Simulation summary

HSE06+SOC run on junction between Ga0.3125In0.6875As and Al0.0625Ga0.9375As0.5625Sb0.4375, strained to InP (001) finished: conduction band step from the first layer to the second layer = 0.562 eV, valence band step from the second layer to the first layer = -0.275 eV, calculated band gap Eg of the first layer = 0.477 eV, calculated band gap Eg of the second layer = 0.764 eV
r2SCAN+rVV10 run on cubic LuS(100) on cubic Ba3SnO(100) finished: ideal work of separation = 1.53 J m-2, minimum distance across the interface d_min = 2.09 Å, work function of the film minus that of the substrate = -0.23 eV
HSE06+SOC run on junction between Ge0.78125Si0.21875 and Si, strained to Si0.75Ge0.25 (110) finished: conduction band step from the first layer to the second layer = -0.298 eV, valence band step from the second layer to the first layer = 0.719 eV, calculated band gap Eg of the first layer = 0.631 eV, calculated band gap Eg of the second layer = 1.052 eV
r2SCAN+rVV10 run on hexagonal MgTe(10-10) on orthorhombic Si2CN4(100) finished: ideal work of separation = 0.62 J m-2, minimum distance across the interface d_min = 2.10 Å, interfacial dipole = 1.40 eV
r2SCAN+rVV10 run on Pmna PdP2O6(010) on F-43m NbRuSb(110) finished: minimum distance across the interface d_min = 2.11 Å
r2SCAN+rVV10 run on trigonal Ta2C(10-10) on monoclinic Bi2Ti4O11(100) (remark: this method failed a lab check: work of separation) finished: ideal work of separation = 3.41 J m-2
r2SCAN run on SrVO3 on AlN(0001) finished: specific interfacial energy = -2.86 J m-2
r2SCAN+rVV10 run on monolayer WSe2 on IrO2(110) finished: rigid work of separation = 0.478 J m-2, interfacial separation d_int = 2.331 Å, contact work function = 6.133 eV, vacuum level change (sheet-covered minus bare surface) = -0.854 eV
r2SCAN+rVV10 run on I4/mmm MoSi2(110) on P-6m2 InSe(0001) finished: minimum distance across the interface d_min = 2.61 Å, interfacial dipole = -0.23 eV
r2SCAN+rVV10 run on cubic GaP(110) on cubic CuBr(110) finished: work of separation W_sep = 1.13 J m-2, closest atomic contact across the interface = 2.17 Å, interfacial dipole = 0.02 eV
r2SCAN+rVV10 run on TiO2(001) (anatase structure)/Cu(111) interface (remark: this method failed a lab check: a work of adhesion's change between two substrates) finished: ideal work of separation = 1.11 J m-2, Wad (capped at 2γ_metal) = 1.11 J m-2, θc = 114 deg
r2SCAN run on TiCu/diamond(100) Schottky contact finished: specific interfacial energy = 2.38 J m-2
r2SCAN with HSE06 band edges run on TaNi2/AlGaN2(10-10) Schottky contact (remark: this method failed its lab check) finished: Schottky barrier Φn = 1.70 eV, Schottky barrier Φp = 2.48 eV
r2SCAN+rVV10 run on InSe(0001) [P-6m2] on tetragonal ScVO4(100) finished: ideal work of separation = 0.25 J m-2, minimum distance across the interface d_min = 3.17 Å, interfacial dipole = 0.08 eV
r2SCAN+rVV10 with HSE06 band edges run on hexagonal MoSe2(0001) on top of rhombohedral CuInO2(11-20) finished: valence band step from the substrate to the film = -0.13 eV, conduction band step from the substrate to the film = -0.42 eV
r2SCAN with HSE06 band edges run on RhSn2/GaN(10-10) Schottky contact (remark: this method failed its lab check) finished: Schottky barrier Φn = 1.26 eV, Schottky barrier Φp = 1.90 eV
r2SCAN+rVV10 run on monolayer h-BN contacted by RhTe2 finished: rigid work of separation = 0.258 J m-2, interfacial separation d_int = 3.613 Å, contact work function = 5.176 eV, vacuum level change (sheet-covered minus bare surface) = -0.247 eV
r2SCAN+rVV10 with HSE06 band edges run on F-43m BP(111)A on F-43m SiC(111)B, fit 3 (remark: not checked against measurements) finished: valence band step from the substrate to the film = 1.58 eV, conduction band step from the substrate to the film = 1.30 eV
r2SCAN+rVV10 run on orthorhombic RuSb2(010) on tetragonal MgF2(110) finished: ideal work of separation = 0.28 J m-2, minimum distance across the interface d_min = 2.41 Å, interfacial dipole = 0.18 eV
r2SCAN with HSE06 band edges run on crystalline W3ZrC4 gate on a-HfO2, with 4.5 O/nm² at the interface (remark: a learned potential made the glass; doubtful) finished: Schottky barrier Φp = 3.89 eV
r2SCAN run on LaSi/Si(110) Schottky contact, with N segregated at the interface finished: specific interfacial energy = -0.15 J m-2
r2SCAN run on La3Pt gate on a-ZrO2 (remark: a learned potential made the glass) finished: metal work function after separation from the dielectric = 2.713 eV
r2SCAN+rVV10 run on I-42d AgAlTe2(103) on I-42d AgGaTe2(103), fit 3 finished: work of separation W_sep = 1.13 J m-2, closest atomic contact across the interface = 2.61 Å, interfacial dipole = 0.40 eV
r2SCAN+rVV10 run on tetragonal Co2B(101) on hexagonal MoC(10-10) finished: ideal work of separation = 4.80 J m-2, minimum distance across the interface d_min = 1.62 Å, work function of the film minus that of the substrate = -0.85 eV